a-In–Ga–Zn–O with cation ratio In:Ga:Zn = 2:3:1, O atom (neighbours Ga at 1.85 Å (which has 4 O), In at 2.09 Å (5 O), In at 2.14 Å (5 O)), defect-free, quenched sample 7, 1 eV broadening, energy scale calibrated to ZnO's measured peak by r2SCAN with half a core hole (remark: not checked against measurements; a learned potential made the glass) → peak cross-section of the O K-edge absorption (1st of 6 peaks) 0.93 Mb, peak cross-section of the O K-edge absorption (2nd of 6 peaks) 0.83 Mb, peak cross-section of the O K-edge absorption (3rd of 6 peaks) 0.75 Mb, peak cross-section of the O K-edge absorption (4th of 6 peaks) 0.89 Mb, peak cross-section of the O K-edge absorption (5th of 6 peaks) 0.54 Mb, peak cross-section of the O K-edge absorption (6th of 6 peaks) 0.48 Mb
InGaZnO₄ (amorphous, quench rate = 3 K/ps), O atom (neighbours Ga at 1.90 Å (which has 4 O), Ga at 1.98 Å (5 O), In at 2.20 Å (5 O), In at 2.23 Å (5 O); 2.24 Å from the defect) at an O vacancy (charge +2; the missing O was bonded to 3 In; nearest metals In at 1.9 Å, In at 2.3 Å, In at 2.3 Å, Ga at 3.0 Å and Ga at 3.5 Å), 1 eV broadening, energy scale calibrated to ZnO's measured peak by r2SCAN with half a core hole (remark: not checked against measurements; a learned potential made the glass) → peak cross-section of the O K-edge absorption (1st of 2 peaks) 1.19 Mb, peak cross-section of the O K-edge absorption (2nd of 2 peaks) 1.19 Mb
amorphous Ga-Zn-O with Ga:Zn = 2:1, O atom (neighbours Ga at 1.84 Å (which has 4 O), Ga at 1.86 Å (5 O), Ga at 1.96 Å (5 O)), defect-free, quenched sample 8, 1 eV broadening, energy scale calibrated to ZnO's measured peak by r2SCAN with a full core hole (remark: not checked against measurements; a learned potential made the glass) → peak cross-section of the O K-edge absorption (1st of 3 peaks) 1.33 Mb, peak cross-section of the O K-edge absorption (2nd of 3 peaks) 0.77 Mb, peak cross-section of the O K-edge absorption (3rd of 3 peaks) 0.52 Mb